Hf2FeCo2 (Immm) by SevenNet-l3i5 (machine-learned potential) -> K$_{0}$ 173 GPa
tetragonal CaCdGa$_{3}$ (I$\bar{4}$m2, no. 119) by PET-MAD-S 1.6 (machine-learned potential) -> K$_{0}$ 55 GPa
SrMg5 (P6/mmm) by PBEsol -> K$_{0}$ 30 GPa
triclinic Ag$_{2}$Zn$_{2}$AlGaSe$_{6}$ (P1, no. 1) by PET-OMAD-S+D3(BJ) (machine-learned potential) -> K$_{0}$ 65 GPa